DFT results

Q: What does r²SCAN+U give for CuUCl5 (C2/c, no. 15)?
A: The computed minimum direct energy gap is 0.98 eV and the computed band gap including spin-orbit coupling is 0.90 eV.

Task: estimate the GW (G0W0 from r²SCAN) result for Hf2(CN2)N2 (P-3m1, no. 164).
Answer: computed minimum direct energy gap 4.05 eV, renormalisation factor Z at the valence-band maximum 0.78, quasi-particle pole strength at the conduction band bottom 0.81, computed band gap including spin-orbit coupling 3.73 eV and computed spin-orbit-corrected direct band-gap energy 4.02 eV

Task: estimate the DFT-HSE06 result for Na2HPO4·H2O (P-1, no. 2).
Answer: computed minimum direct energy gap 6.83 eV and computed band gap including spin-orbit coupling 6.83 eV

Task: estimate the DFT-HSE06 result for MgAl2Se4 (I-42m).
Answer: computed minimum direct energy gap 3.19 eV and computed band gap including spin-orbit coupling 3.09 eV